DFT results

[HSE06 hybrid DFT] silver orthothiophosphate (Ag3PS4) in P-43m (remark: without LO-TO splitting): highest phonon wavenumber at q = 0 (without LO–TO splitting) = 502 cm^-1